DFT results

Formula	Functional	Barrier height for electrons going from the first layer to the second layer [eV]	Barrier height for holes going from the first layer to the second layer [eV]	Theoretical E$_{g}$(first layer) [eV]	Theoretical E$_{g}$(second layer) [eV]
junction between In$_{0.0625}$Al$_{0.5625}$Ga$_{0.375}$As and GaAs on a (001) GaAs substrate	HSE06+SOC	-0.317	-0.294	1.915	1.304